DFT results

* GaSnO(BO3) (Pnma): DFT-r2SCAN one-dimensional rms displacement of Ga atoms at 0 K 0.037 Å, one-dimensional rms displacement of Sn atoms at 0 K 0.036 Å, one-dimensional rms displacement of B atoms at 0 K 0.051 Å, one-dimensional rms displacement of O atoms at 0 K 0.054 Å
* SmBi2O4Br (P4/mmm): DFT-r2SCAN wavenumber ν̃ of the most intense IR line 267 cm-1, intensity of the strongest infrared line 4834 km/mol, sum of infrared (IR) band intensities 7220 km/mol, largest ωLO among the polar modes 524 cm-1
* Mg4Sb2O9 (P-3c1), calculated at 300 K: DFT-r2SCAN cutoff frequency for 50% of the phonon heat transport in 100 nm grains 95 cm-1, cutoff frequency for 90% of the phonon heat transport in 100 nm grains 251 cm-1
* rhombohedral CaUO4: DFT-r2SCAN mean vibrational wavenumber of the Ca sublattice 215 cm-1, mean vibrational wavenumber of the U sublattice 159 cm-1, mean vibrational wavenumber of the O sublattice 415 cm-1
* stannite Cu2HgSnSe4: r²SCAN+SOC (remark: The undoped crystal's own electrons and holes change the coefficient by 10 μV/K or more up to 10¹⁹ per cm³ at 300 K, up to 10²⁰ at 600 K and up to 10²⁰ at 900 K, and the second set's often at heavier doping and lower temperature too. Those values, of which some even have their sign reversed, hang on the gap, and on giving electrons and holes the same relaxation time. r2SCAN can close a real gap) intrinsic electron or hole concentration at 300 K 3.8e+18 cm⁻³, intrinsic electron or hole concentration at 600 K 1.6e+19 cm⁻³, intrinsic electron or hole concentration at 900 K 4.1e+19 cm⁻³
* MnV2O6 (C2/c), calculated at 300 K: r²SCAN+U median mean free path (MFP) of heat-conducting phonons 6.2 nm, median vg of heat-carrying phonons 2.5 km s⁻¹, median lifetime of heat-carrying phonons 3.1 ps
* orthorhombic perovskite TbFeO3, calculated at 300 K: r²SCAN+U κL,a 5.6 W m-1 K-1, lattice thermal conductivity κl in the b direction 5.6 W m-1 K-1, lattice thermal conductivity along the c axis 6.0 W m-1 K-1
* Pd16S7 (I-43m): DFT-r2SCAN phonon energy ħω below which 50% of the resistivity ρ(77 K) arises 9.5 meV